DFT results

ordered Ta₀.₇₅Nb₀.₂₅S₂, two-dimensional structure | PBEsol (remark: doubtful: the cell and its end members may not have kept one structure) | energy of mixing from TaS2 and NbS2 as such sheets: -1.671 meV/atom